First-principles data

| compound | space group | system | theory | remark | CBM effective mass [m_0] |
|---|---|---|---|---|---|
| Mg3ZnTe4 | Cm, #8 | - | LDA | - | 0.14 |
| BaAl2Se4 | Cccm, #66 | - | LDA | - | 0.52 |
| KNa2H3Cl6 | C2/m, #12 | - | PBEsol | - | 0.46 |
| MgCd4BeS3Te3 | Cm, #8 | - | r²SCAN | - | 0.17 |
| SrCO3 | P2_1/m, #11 | - | TASK | - | 1.86 |
| As2Te2S | C2/m | - | r2SCAN+D4 | doubtful: the gap is so narrow that the bands may be inverted | 0.21 |
| SrPbSe2 | P4/mmm, #123 | - | LDA | - | 0.14 |
| InGa3Se4 | P2/m | sheet, 1 layer | HSE06+D3 | - | 0.17 |
| HfS2Br2 | C2/m, #12 | - | GLLB-SC | doubtful | 2.53 |
| RaPbTeO6 | P312, #149 | - | r²SCAN | - | 0.42 |
| MgCd2Zn3O6 | P31m, #157 | - | r2SCAN+D3(BJ) | - | 0.20 |
| chalcopyrite LiGaTe2 | I-42d | - | PBEsol | doubtful | 0.50 |
| InSbTe3 | Pnma, #62 | sheet, 1 layer | r2SCAN+rVV10+SOC | - | 0.69 |
| Sr5S4Se | C2/m, #12 | - | HSEsol | doubtful | 0.40 |
| BaMnP2S8 | P-3, #147 | - | r2SCAN+rVV10 | - | 1.41 |
| B3PN2 | Cmcm, #63 | - | vdW-DF | - | 0.60 |